Computed values

According to r2SCAN, MnNiP2 in Pmn21 has an atomic volume of 12 Å³ per atom.

According to r2SCAN, Mg4N12OP6 in I-43m has a C11 of 249 GPa, a C12 of 108 GPa and a C44 of 101 GPa.

At the r2SCAN level, HgLu2O4 in C2/m shows a 5d orbital population per Lu atom (occupied states) of 1.2, a mean energy of the filled lutetium 5d states measured from the valence band edge of -2.67 eV, a 4f orbital population per Lu atom (occupied states) of 14, a mean energy of the filled lutetium 4f states measured from the valence band edge of -1.75 eV, a 5d orbital population per Hg atom (occupied states) of 9.7 and a mean energy of the filled mercury 5d states measured from the valence band edge of -6.16 eV.

At the r²SCAN+rVV10 level, GeLa2Sb in Cmcm shows an average interband ε₂ between 800 and 2500 nm of 14.

At the r2SCAN level, 12L-perovskite Ba4CeIr3O12 shows an electronic density of states N(E_F) with SO coupling of 0.41 per eV per atom.

At the r2SCAN level, Mg2SnY in P4/mmm shows an average interband ε₂ between 800 and 2500 nm of 20.

According to r²SCAN+U, Sr2NiCmO6 in Fm-3m has a 2p orbital population per O atom (occupied states) of 4.9 and a mean energy of the filled oxygen 2p states measured from the valence band edge of -2.41 eV.

According to r2SCAN, CuIn3Sc8 in P63mc (remark: metallic, and in good metals electrons carry most of the heat) has a Pugh ratio (K/G) of 1.71, a longitudinal wave velocity of 5.18 km s⁻¹, a sound velocity v_T (shear mode) of 2.97 km s⁻¹, a Debye velocity of 3.30 km s⁻¹, a θ_D of 350 K and a κ_ph,min of 0.78 W m⁻¹ K⁻¹.